Simulation summary

According to r2SCAN+rVV10, Ba3Hg3Bi4 [I-43d] has an elongation of the Wulff shape of 1, a flatness of the Wulff construction of 1, a mean specific surface energy of the Wulff polyhedron of 0.628 J/m2, a ΔEf (5 nm particle) of -0.579 eV/atom and a sphericity of the Wulff shape of 0.98.
According to r2SCAN, Mg8PdPt2 [Immm] has a formation energy per atom of -0.6 eV/atom.
According to derived from HSE06, and from the study of a defect (r2SCAN, against HSE06's band edges), the H_i defect in LiO4Rb2V [Cmc21] has a formation energy of H⁺ with the Fermi level at the H donor level of 2.21 eV.
At the a fit to the RPA's screening (on r2SCAN's bands) level, sulvanite-type copper tantalum selenide shows a range-separation parameter of 1.25 Å⁻¹.
At the r2SCAN level, Ba2BiNbO6 [R-3] (remark: with spin-orbit coupling) shows an energy relative to competing phases of 35 meV/atom.
At the r2SCAN level, CuSc2Si [P21/m] shows a site magnetic moment (max.) of 0.20 μB, a magnetization of 0.13 T, a magnitude of the spin polarization at the Fermi level of 36 % and an energetic preference for ferromagnetism over the lowest-lying alternative ordering of 11 meV per magnetic atom.
At the r2SCAN, with the LDA for the positron level, kagome Fe3Sn2 [R-3m] (vacancy: Fe) shows a bulk positron lifetime of 170 ps.
At the an estimate of Ce³⁺'s light (r2SCAN+U ΔSCF and a learned potential's force constants) level, ClN3Sr [P21/m] shows an estimated Ce³⁺ Stokes shift of 0.39 eV and an estimated FWHM of each of the two Ce³⁺ emission bands at 300 K of 249 meV.
At the r2SCAN+rVV10 level, CuIn31P32 [P-43m] shows a formation energy per atom of -0.3 eV/atom.
According to r2SCAN+U, scaled to measurement, B2MgO5Zn [P-1] (ion: Mn2+, site: Mg) has a photoluminescence (PL) emission energy of divalent manganese from r2SCAN with a Hubbard U correction of 1.956 eV.
At the r2SCAN level, shandite-type Pb2Pd3Se2 shows a bulk modulus K of 64 GPa.
At the r2SCAN level, sodium bismuth titanate (NaBiTi2O6) [R3] shows an energy of the self-trapped electron level below the conduction band edge of 0.93 eV, an electron self-trapping energy of 0.35 eV and a small electron polaron binding energy on a metal or metalloid site of 0.35 eV.
According to HSE06, as a correction to r2SCAN, the (11-20) surface plane of catamarcaite (Cu6GeS8W) has an E_vac − EC (HSE06) of 3.62 eV and an ionization energy of the lowest-energy surface (HSE06) of 5.70 eV.
According to r2SCAN, Ta2W3 [I4/mmm] has a net spin moment of 0.0 μB per atom.
At the r2SCAN level, CaCo2P2 [I4/mmm] shows a modulus of rigidity (G) of 87 GPa and an E of 203 GPa.
According to r2SCAN, interstitial B in ZrNb5C4 [C2/m] has an E_bind (single B interstitial) of 1.71 eV, a relaxation volume of one B interstitial of 5.0 Å^3 and a difference in total cell magnetic moment (with minus without one interstitial B atom) of 0.00 μB.
According to RPBE, Ir2ZrSi [Cmcm] has an E_ads(H) from RPBE of -0.76 eV, an OH adsorption energy using the revised PBE functional of Hammer, Hansen and Nørskov of -0.868 eV and a relative adsorption energy Ead(H) − Ead(OH) at the RPBE level of 0.11 eV.
At the r2SCAN level, NiS3Sb [C2/m] shows a formation energy per atom of -0.1 eV/atom.
At the an optimally tuned hybrid (PBE-based, with a spin-orbit correction) level, ZnMo2O7 [P21] shows a theoretical difference between the minimum direct gap and the fundamental gap with the optimally tuned hybrid functional of 0.00 eV.
According to r2SCAN0, Bi2Si3O9 [P63/m] has an average volume per atom of 14 Å³ per atom.
At the r2SCAN+rVV10, from the elastic constants level, KN2P [I-42d] shows a compressional wave speed in the polycrystal of 8.35 km/s, a polycrystalline shear wave velocity vs of 4.23 km/s and a ΘD (elastic) of 597 K.
At the r2SCAN level, wolframite-type indium tantalate shows a self-trapping energy EST of a hole of 0.598 eV and a hole polaron level above the VBM of 1.86 eV.
At the G0W0 with spin-orbit coupling level, Ba3O7Sr4 [R-3m] shows a theoretical E_gap of 4.7 eV.
At the r2SCAN level, the (101) surface plane of AlCaFO4Sr2 [Fmmm] shows a surface energy γ of 1.0 J/m2.